Computed values

The (110) surface of ScAu2In (space group Fm-3m) (ending in ScAu2In over ScAu2In) was studied in DFT-r2SCAN, where its E<sub>surf</sub> equals 1.06 J m-2.

Within DFT-r2SCAN, the (110) surface of TlFe2Se2 (space group Cmcm) (ending in Se over Tl) is found to have an E<sub>surf</sub> of 0.59 J m-2.

Within DFT-r2SCAN, the (01-12) surface plane of lithium tantalum fluoride (LiTaF<sub>6</sub>) (space group R-3) (top layer F, then 2 F) is found to have an E<sub>surf</sub> of 0.15 J m-2.

The (130) surface plane of vanadium chromium carbide (VCr<sub>2</sub>C<sub>2</sub>) (space group Cmcm) (top layer V, then C) was studied in DFT-r2SCAN, where its E<sub>surf</sub> equals 2.04 J m-2.

Within r2SCAN+rVV10, the S<sub>3</sub>Sb<sub>2</sub> (011) surface (space group P2<sub>1</sub>/m) (top layer S, then S and S) is found to have an E<sub>surf</sub> of 0.29 J m-2.

the NiO<sub>3</sub>PScSr<sub>2</sub> (001) surface (space group P4/nmm) (top layer O, then Sr) was studied in DFT-r2SCAN, where its E<sub>surf</sub> equals 0.91 J m-2.

Within DFT-r2SCAN, the cubic Nb<sub>3</sub>Sn (110) surface (top layer a half layer of Sn, then Nb) is found to have an E<sub>surf</sub> of 2.15 J m-2.

Within DFT-r2SCAN, the ordered Ba<sub>0.5</sub>Sr<sub>0.5</sub>ZnSn (10-10) surface (space group P-3m1) (top layer Zn (out of ZnSn), then Sn (out of ZnSn) and BaSr) is found to have an E<sub>surf</sub> of 0.71 J m-2.

Within DFT-r2SCAN, the (100) surface of Hf3P2 (space group Pnma) (ending in Hf over P) is found to have an E<sub>surf</sub> of 1.83 J m-2.

Within DFT-r2SCAN, the (010) surface plane of yttrium vanadium boride (YVB<sub>4</sub>) (space group Pbam) (top layer 2 B, then Y) is found to have an E<sub>surf</sub> of 2.80 J m-2.

the BaS<sub>2</sub>SeTi (130) surface (space group C222<sub>1</sub>) (top layer Se (out of SeS), then S (out of SeS) and Ba<sub>2</sub>Ti<sub>2</sub>S<sub>2</sub>) was studied in DFT-r2SCAN, where its E<sub>surf</sub> equals 0.44 J m-2.

The (101) surface plane of plutonium ruthenium boride (PuRuB<sub>2</sub>) (space group Pnma) (top layer Ru, then 2 Pu) was studied in DFT-r2SCAN, where its E<sub>surf</sub> equals 1.88 J m-2.